Computed values

When SiN* + * → N* + Si* on Ru(10-15), with * a surface site is calculated with harmonic transition-state theory on r²SCAN+rVV10//rev-vdW-DF2 (remark: the same calculation in rev-vdW-DF2 missed its lab check on barriers), the log10 of the forward rate constant in s⁻¹ at 200 °C is 3.7, the log10 of the forward rate constant in s⁻¹ at 300 °C is 5.3, the log10 of the forward rate constant in s⁻¹ at 400 °C is 6.5 and the log10(k_rev/s⁻¹) at 300 °C, per site at unit coverages is -1.0.
We ran harmonic transition-state theory on RPBE//rev-vdW-DF2 on the reaction SiH3N(CH3)2* → N(CH3)2* + SiH3* on Mo(321) (remark: it probably has a faster way to split) and found that its log10 of the forward rate constant in s⁻¹ at 200 °C is 11.7, its log10 of the forward rate constant in s⁻¹ at 300 °C is 12.0, its log10 of the forward rate constant in s⁻¹ at 400 °C is 12.2, its log10(k_rev/s⁻¹) at 300 °C, per site at unit coverages is 0.1 and its log10 of the reactive uptake coefficient per gas-surface collision at T = 300 °C is 0.0.
We ran harmonic transition-state theory on rev-vdW-DF2 on C2H2* dissociation to 2 CH* on Rh(111) pre-covered with 4.0 N atoms/nm² (surface cell area 1.01 nm²) (remark: this method missed its lab check on clean surfaces' barriers; the saddle has no imaginary mode on a rigid slab; DFT didn't follow the whole path) and found that its log10 of the forward rate constant in s⁻¹ at 200 °C is 6.4, its log10 of the forward rate constant in s⁻¹ at 300 °C is 7.5, its log10 of the forward rate constant in s⁻¹ at 400 °C is 8.3 and its log10(k_rev/s⁻¹) at 300 °C, per site at unit coverages is 5.9.
When SiH2Br* dissociation to SiH2* + Br* over the hexagonal MoSi2(10-11) surface with Si termination is calculated with harmonic transition-state theory on RPBE//rev-vdW-DF2, the log10 of the forward rate constant in s⁻¹ at 200 °C is 11.6, the log10 of the forward rate constant in s⁻¹ at 300 °C is 11.8 and the log10 of the forward rate constant in s⁻¹ at 400 °C is 11.9.